In the lab, unstrained Kr (solid, Fm-3m) shows a band gap of 11.62 eV (4.2 K, exciton absorption series limit).
Q: What does LDA give for Kr [Fm-3m] (+2% biaxial strain parallel to (111))?
A: The computed band gap Eg is 6.77 eV.

Task: estimate the r2SCAN result for Ga4TiO8 [C2/m] (at 6 GPa).
Answer: computed band gap Eg 3.14 eV

Q: What does HSE03 give for ordered TiGa₀.₅Al₁.₅ [R-3m] (fixed Hf₂GaAl₃ cell)?
A: The computed band gap Eg is 0.00 eV.

Task: estimate the HSE06 result for Cd2Sc3AlO8 [R-3m].
Answer: computed band gap Eg 4.08 eV

Q: What does HSE06 give for Sr6IrO [P-31m] (-0.8% uniaxial strain along [0001])?
A: The computed band gap Eg is 0.00 eV.

Q: What does N12-SX give for C11H7N [P21]?
A: The computed band gap Eg is 3.49 eV.

Q: What does LDA give for Fe₂N [P-3m1]?
A: The computed band gap Eg is 0.00 eV.

Q: What does vdW-DF-C09 give for Ba4Mg4AlGa3 [I4mm]?
A: The computed band gap Eg is 0.00 eV.

Measurements on unstrained Se0.5Te0.5 (alloy, P3121) find an optical gap of 0.75 eV (approximate, nominal composition, optical absorption).
Task: estimate the optPBE-vdW result for SeTe [C2/m] (-1% biaxial strain parallel to (001)).
Answer: computed band gap Eg 0.00 eV

Q: What does TASK give for MgO₆V₂Zr [R3] (spin polarization neglected)?
A: The computed band gap Eg is 0.00 eV.

Task: estimate the r2SCAN result for FeHf₃Sb₂Zr₃ [P-62m].
Answer: computed band gap Eg 0.00 eV

Q: What does r2SCAN give for As₂Bi₃SbY₆ [C2/m] (at 3 gigapascals)?
A: The computed band gap Eg is 0.00 eV.